First-principles data

Calculations on orthorhombic barium oxide BaO3 (Aea2) with the study of doping limits (r²SCAN, against HSE06's band edges) yield a p-type pinning level E_pin − E_VBM of -0.40 eV.